[r2SCAN meta-GGA] hexagonal LiSrP (space group P63/mmc), elements: metals: lowest antisite pair formation energy = 1.79 eV